Simulation summary

[r²SCAN+rVV10] WMo2Te4S2 (No. 156): Re(ε) at 633 nm = 15, imaginary permittivity ε″ at 633 nm = 15
[r²SCAN+rVV10] Sr2CaZnN (No. 123): Re(ε) at 633 nm = 3.6, imaginary permittivity ε″ at 633 nm = 3.5
[r²SCAN+rVV10] Ba2NiP2 (No. 12): Re(ε) at 633 nm = 5.0, imaginary permittivity ε″ at 633 nm = 8.5
[r²SCAN+U] CaScCr2O8 (No. 119): Re(ε) at 633 nm = 5.9, imaginary permittivity ε″ at 633 nm = 0.43